Compound; System; Method; Center-to-ligand d_min(Pt–C) [Å]; max. central atom-ligand distance d(Pt-C) [Å]; Angle subtended at Pt by the centres of the cyclopentadienyl rings [°]
gaseous PtCp2; name: bis(cyclopentadienyl)platinum; ωB97X-D3(BJ); 2.124; 2.755; 180